Computed values

* Ra8Hg4Sn3Bi [P4/mmm]: DFT (r2SCAN) magnetic moment per atom 0.00 μ_B/atom
* Na₂CdBr₄ [Cmmm, orthorhombic]: r2SCAN+rVV10 magnetic moment per atom 0.00 μ_B/atom
* InGaAlBiSb₂ [P3m1, trigonal]: DFT (r2SCAN) magnetic moment per atom 0.00 μ_B/atom
* PbSn2GeTe4 [Cm]: r2SCAN+rVV10 magnetic moment per atom 0.00 μ_B/atom
* Cd(ClO₄)₂ [P3̄m1, trigonal]: optB86b-vdW magnetic moment per atom 0.00 μ_B/atom
* SrOs2B2 [Fddd]: DFT (r2SCAN) magnetic moment per atom 0.00 μ_B/atom
* HgP₂ [Pna2₁, orthorhombic]: DFT (r2SCAN) magnetic moment per atom 0.00 μ_B/atom
* Sr₂Rh [I4/mcm, tetragonal]: DFT (r2SCAN) magnetic moment per atom 0.00 μ_B/atom
* PdAlSi [F4̄3m, cubic]: DFT (r2SCAN) magnetic moment per atom 0.00 μ_B/atom
* PbCdTeSe [R3m, rhombohedral]: HSE06+D3 magnetic moment per atom 0.00 μ_B/atom
* DyCuZnSi₂ [I4̄m2, tetragonal]: DFT (r2SCAN) (remark: 4f moments left out) magnetic moment per atom 0.00 μ_B/atom
* LaRh₃O₆ [Cmmm, orthorhombic]: DFT (r2SCAN) magnetic moment per atom 0.00 μ_B/atom
* Bi2Te2Se [R-3m]: HSE06+D3 magnetic moment per atom 0.00 μ_B/atom
* NaFe₃(SO₄)₂(OH)₆ [C2, monoclinic]: r2SCAN+U magnetic moment per atom 0.00 μ_B/atom
* TiPtSi [F4̄3m, cubic]: DFT (r2SCAN) magnetic moment per atom 0.00 μ_B/atom
* Rb₂₀Ge₅O₄ [I222, orthorhombic]: DFT (PBEsol) magnetic moment per atom 0.00 μ_B/atom